| formula | space group | case | theory | remark | result |
|---|---|---|---|---|---|
| Hf2BeSi | Amm2 | (111) surface | r²SCAN | - | surface energy γ 2.17 J m⁻² |
| LiB12 | I-42m | temperature: 300 | self-consistent phonons (a learned potential corrected by r²SCAN, on DFT's structure as the potential relaxed it when warm) | - | minimum static SCPH frequency in the supercell at 300 K with a machine-learned potential corrected to r2SCAN -84 cm^-1; static ω of the softest cell-doubling phonon (T = 300 K, SCPH, r²SCAN-corrected ML potential) -23 cm^-1; static-limit frequency of the softest q = 0 optical phonon at 300 K from SCPH with a machine-learned force field corrected to r²SCAN 99 cm^-1; lattice anharmonicity σ for thermal plus zero-point displacements at 300 K by SCPH with an r2SCAN-corrected machine-learning force field 0.29; mean atomic volume at 300 K by SCPH with an r²SCAN-corrected machine-learned force field 7.79 Å3/atom; σ^A (300 K, SCPH, r2SCAN-corrected MLIP, no zero-point motion) 0.30 |
| BS3Y4 | Pm-3m | - | GGA-PBEsol | - | cell volume per atom 19.9 Å3/atom |
| Fe5Sn | P-3m1 | - | r²SCAN | - | E_form 0.05 eV/atom |
| Cl12Cs3In5 | Im-3m | (211) facet | r²SCAN+rVV10 | perhaps lowered by a distortion | surface energy γ 0.16 J m⁻² |
| MnP7Zn | P1 | - | r²SCAN | - | compression modulus 114 GPa |
| AgO2Sc | P63/mmc | - | r²SCAN | - | E_form -2.51 eV/atom |
| BeLiP | P63mc | temperature: 300, grain: 20 | HSE | - | lattice contribution to the thermal conductivity at 300 K, maximum over all directions (Boltzmann transport, HSE06) 13.28 W/(m K); mean lattice contribution to the thermal conductivity at 300 K with all elements monoisotopic (Boltzmann equation, HSE06) 13.55 W/(m K); relative contribution of four-phonon processes to the scattering of heat-carrying modes at 300 K, from the Boltzmann transport equation with HSE06 7.4 %; Λ at κ_cum/κL = 0.5 (HSE06 phonon BTE, 300 K) 21.3 nm; κ_lat (a axis, 300 K, HSE06 BTE) 13.25 W/(m K); κ_lat along the b axis at 300 K from the phonon Boltzmann equation in HSE06 13.25 W/(m K) |